DFT results

Within r2SCAN+U, triclinic CrZnP2O7 (P-1, no. 2) is found to have an electron density-of-states effective mass of 0.53 m0, a conduction-band effective DOS at 300 K of 9.7e+18 cm^-3, a CB1–CB2 separation within the CBM spin channel of 0.33 eV, an effective mass (holes) of 36 m0, a m*_DOS,h of 18 m0 and a valence band effective density of states Nv at 300 K of 1.9e+21 cm^-3.

Within r2SCAN+rVV10, tetragonal Mg2K2SbAs (P4mm, no. 99) is found to have an electron density-of-states effective mass of 0.21 m0, a conduction-band effective DOS at 300 K of 2.5e+18 cm^-3, a gap to the next-higher conduction band of 0.35 eV, an effective mass (holes) of 0.65 m0, a m*_DOS,h of 3.4 m0 and a valence band effective density of states Nv at 300 K of 1.5e+20 cm^-3.

orthorhombic monopotassium cyanamide (P212121, no. 19) was studied in r2SCAN+rVV10, where its electron density-of-states effective mass equals 0.64 m0, its conduction-band effective DOS at 300 K equals 1.3e+19 cm^-3, its gap to the next-higher conduction band equals 0.85 eV, its effective mass (holes) equals 6.2 m0, its m*_DOS,h equals 5.9 m0 and its valence band effective density of states Nv at 300 K equals 3.6e+20 cm^-3.

Within DFT-r2SCAN, rhombohedral ThZnN2 (R-3m, no. 166) is found to have an electron density-of-states effective mass of 3.0 m0, a conduction-band effective DOS at 300 K of 1.3e+20 cm^-3, a gap to the next-higher conduction band of 1.44 eV, an effective mass (holes) of 0.89 m0, a m*_DOS,h of 2.1 m0 and a valence band effective density of states Nv at 300 K of 7.7e+19 cm^-3.

Within DFT-r2SCAN, monoclinic NpCd2MgO6 (P21/c, no. 14) is found to have an electron density-of-states effective mass of 6.3 m0, a conduction-band effective DOS at 300 K of 3.9e+20 cm^-3, a CB1–CB2 separation within the CBM spin channel of 0.00 eV, an energy offset to the CBM of the other spin channel of 0.05 eV, a m*_DOS,h of 33 m0 and a valence band effective density of states Nv at 300 K of 4.8e+21 cm^-3.

orthorhombic Cs2LiNdB2O6 (Pbcm, no. 57) was studied in DFT-r2SCAN, where its electron density-of-states effective mass equals 1.9 m0, its conduction-band effective DOS at 300 K equals 6.6e+19 cm^-3, its gap to the next-higher conduction band equals 0.05 eV, its effective mass (holes) equals 5.3 m0, its m*_DOS,h equals 6.0 m0 and its valence band effective density of states Nv at 300 K equals 3.7e+20 cm^-3.

tetragonal InAcLi2O4 (I-42m, no. 121) was studied in DFT-r2SCAN, where its electron density-of-states effective mass equals 0.41 m0, its conduction-band effective DOS at 300 K equals 6.7e+18 cm^-3, its gap to the next-higher conduction band equals 1.90 eV, its effective mass (holes) equals 3.8 m0, its m*_DOS,h equals 7.9 m0 and its valence band effective density of states Nv at 300 K equals 5.6e+20 cm^-3.

Within r2SCAN+rVV10, orthorhombic AuFr5H4 (Immm, no. 71) is found to have an electron density-of-states effective mass of 0.88 m0, a conduction-band effective DOS at 300 K of 2.1e+19 cm^-3, a gap to the next-higher conduction band of 0.37 eV, an effective mass (holes) of 0.77 m0, a m*_DOS,h of 1.3 m0 and a valence band effective density of states Nv at 300 K of 3.8e+19 cm^-3.

monoclinic C7H16N2O4 (P21, no. 4) was studied in r2SCAN+rVV10, where its electron density-of-states effective mass equals 4.4 m0, its conduction-band effective DOS at 300 K equals 2.3e+20 cm^-3, its gap to the next-higher conduction band equals 0.32 eV, its effective mass (holes) equals 4.4 m0, its m*_DOS,h equals 9.1 m0 and its valence band effective density of states Nv at 300 K equals 6.8e+20 cm^-3.

orthorhombic BeLuNaSe3 (Cmcm, no. 63) was studied in DFT-r2SCAN, where its electron density-of-states effective mass equals 0.62 m0, its conduction-band effective DOS at 300 K equals 1.2e+19 cm^-3, its gap to the next-higher conduction band equals 0.37 eV, its effective mass (holes) equals 0.64 m0, its m*_DOS,h equals 2.6 m0 and its valence band effective density of states Nv at 300 K equals 1e+20 cm^-3.

Within DFT-r2SCAN, tetragonal PdCs2F5 (P4/mmm, no. 123) is found to have an electron density-of-states effective mass of 7.1 m0, a conduction-band effective DOS at 300 K of 4.8e+20 cm^-3, a CB1–CB2 separation within the CBM spin channel of 0.10 eV, an effective mass (holes) of 0.55 m0, a m*_DOS,h of 6.6 m0 and a valence band effective density of states Nv at 300 K of 4.2e+20 cm^-3.

Within r2SCAN+rVV10, hexagonal UCsPo2 (P63/mmc, no. 194) is found to have an electron density-of-states effective mass of 0.65 m0, a conduction-band effective DOS at 300 K of 1.3e+19 cm^-3, a CB1–CB2 separation within the CBM spin channel of 0.16 eV, an energy offset to the CBM of the other spin channel of 0.42 eV, an effective mass (holes) of 2.3 m0 and a m*_DOS,h of 4.6 m0.